{"formula": "rhombohedral KPrTe₂", "sg": "R-3m, no. 166", "xc": "r²SCAN+rVV10", "electron effective mass in the ab plane [m_0]": 0.41, "me*[001] [m_0]": 0.70}
{"formula": "monoclinic AgCrTiS₄", "sg": "P2/m, no. 10", "xc": "DFT (r2SCAN)", "electron effective mass along b [m_0]": 0.25, "electron effective mass me* at 3° to [101] [m_0]": 0.56, "electron effective mass me* at 2° to [10−1] [m_0]": 18}
{"formula": "CaGeF", "sg": "R-3m", "xc": "DFT (r2SCAN)", "electron effective mass in the ab plane [m_0]": 0.22, "me*[001] [m_0]": 2.9}
{"formula": "monoclinic PbVBr₄", "sg": "C2/m, no. 12", "xc": "r²SCAN+U+rVV10", "me*[001] [m_0]": 0.94, "electron effective mass along b [m_0]": 0.99, "electron effective mass perpendicular to the bc plane [m_0]": 7.3}
{"formula": "monoclinic C₁₀H₈N₂O₈", "sg": "P2₁/c, no. 14", "xc": "r²SCAN+rVV10", "effective mass of electrons along the crystallographic a axis [m_0]": 0.81, "electron effective mass along b [m_0]": 2.1, "effective mass of electrons along the ab-plane normal [m_0]": 5.2}
{"formula": "TaNbRu2Sb2", "sg": "Pm", "xc": "DFT (r2SCAN)", "effective mass of electrons along the ab-plane normal [m_0]": 0.31, "electron effective mass along b [m_0]": 0.36, "effective mass of electrons along the crystallographic a axis [m_0]": 0.37}
{"formula": "reznitskyite (CaMgVO₄F)", "xc": "DFT (r2SCAN)", "effective electron mass at 7° to the a* axis [m_0]": 4.3, "conduction-band effective mass at 7° from the c axis [m_0]": 7.0, "electron effective mass along b [m_0]": 7.4}
{"formula": "Cs8ZrMo6O24", "sg": "C2/m", "xc": "DFT (r2SCAN)", "effective electron mass at 13° to the a* axis [m_0]": 5.9, "conduction-band effective mass at 13° from the c axis [m_0]": 22}
{"formula": "Rb2CeBiSe4", "sg": "P2/m", "xc": "r²SCAN+rVV10", "electron effective mass along b [m_0]": 0.19, "effective electron mass at 6° to the a* axis [m_0]": 0.65, "conduction-band effective mass at 6° from the c axis [m_0]": 1.5}
{"formula": "rhombohedral Rb₂ScInBr₆", "sg": "R-3, no. 148", "xc": "r²SCAN+rVV10", "electron effective mass in the ab plane [m_0]": 1.7, "me*[001] [m_0]": 2.7}
{"formula": "monoclinic K₂Th(AsO₄)₂", "sg": "P2₁/c, no. 14", "xc": "DFT (r2SCAN)", "electron effective mass along b [m_0]": 0.53, "conduction-band effective mass at 9° from the c axis [m_0]": 0.56, "effective electron mass at 9° to the a* axis [m_0]": 0.63}
{"formula": "CaSnTe2", "sg": "P4/mmm", "xc": "r²SCAN+rVV10", "electron effective mass in the ab plane [m_0]": 0.15, "me*[001] [m_0]": 0.19}
{"formula": "orthorhombic BaSrFe₄O₈", "sg": "Imm2, no. 44", "xc": "r²SCAN+U", "effective mass of electrons along the crystallographic a axis [m_0]": 12, "me*[001] [m_0]": 13}
{"formula": "tetragonal CsNa₂VSe₄", "sg": "I-42m, no. 121", "xc": "r²SCAN+rVV10", "electron effective mass in the ab plane [m_0]": 1.4, "me*[001] [m_0]": 0.98}
{"formula": "monoclinic AgZnCoF₆", "sg": "Cc, no. 9", "xc": "r²SCAN+U", "electron effective mass along a direction 15° from the reciprocal axis c* [m_0]": 25, "electron effective mass along b [m_0]": 33}
{"formula": "NaNi2H3S2O10", "sg": "C2/m", "xc": "r²SCAN+U", "conduction-band effective mass at 6° from the a axis [m_0]": 8.8, "electron effective mass along b [m_0]": 13, "electron effective mass along a direction 6° from the reciprocal axis c* [m_0]": 46}